Calculated properties

Pt2Ni3Sn4 [P3m1], neutral missing Ni atom (V_{Ni}) (next to 2 Pt and 6 Sn), 36-site supercell; GGA-PBEsol; density of states within about 0.4 eV of the Fermi level: 0.455 states/eV per atom
MgLa2HfO6 [R-3], (11-20) surface, 5.7 Å film; HISS; electron affinity: 1.44 eV
CuHg2GaTe4 [I-42m], Ni substituting for Cu, 1 in 4; MS0 (remark: doubtful: it includes the strain energy of another functional's geometry); substitution energy: 0.29 eV
CuBi, Sb replacing Bi (Sb_{Bi}) (11-fold site) in a sheet, substituted fraction x = 1/16; optB88-vdW (remark: doubtful); density of states within about 0.4 eV of the Fermi level: 0.340 states/eV per atom
RuPtNi2Al4 [P4mm]; SevenNet-l3i5 (machine-learned potential); bulk modulus: 173 GPa
K2CdN12 [C2/m], neutral missing N atom (V_{N}) (site 5 of 6), 45-site supercell; GGA-PBEsol; mean outward shift of the defect site's first shell of neighbours: -0.608 Å; largest shift of a host atom: 0.990 Å
Ir (iridium) [I4/mmm], Nb on a lattice site (Nb_{Ir}), substituted fraction x = 1/36; r²SCAN; substitution energy: -2.21 eV
Hf2TiVN4 [R-3m], (11-20) surface, 4.6 Å film; r²SCAN; calculated band gap: 0.00 eV
(11-20)-oriented Ba2AuP surface [R-3m], slab thickness = 4.6 Å; r²SCAN; ionization potential: 3.21 eV
Au4In2Sb [P21/m], neutral missing Au atom (V_{Au}) (10-fold site), 28-atom cell, chemical potentials of the pure elements; rev-vdW-DF2 (remark: doubtful: it includes the strain energy of another functional's geometry); defect formation energy: 0.51 eV
CdO (cadmium monoxide) [Fm-3m], Lu replacing Cd (Lu_{Cd}), doped with 6.25% lutetium; GGA-PBEsol; density of states within about 0.4 eV of the Fermi level: 0.039 states/eV per atom
MoVS4 [C2/m], sheet, 2 layers; rev-vdW-DF2; work function: 6.20 eV
MgZr5In6 [P-1]; HSE; density of states within about 0.4 eV of the Fermi level: 0.443 states/eV per atom
CdTaNbO6 [Cm]; HSE06+BSE; binding energy of the lowest direct exciton: 0.640 eV; energy of the lowest bright exciton: 4.578 eV; refractive index at 589 nm with excitons: 2.202
Y3PdAg2 [P4/mmm]; GGA-PBEsol; energy of formation: -0.52 eV per atom
(101)-oriented ThCr2Si2-type BaRu2As2 surface, slab thickness = 3.9 Å; r²SCAN; electron affinity: 4.09 eV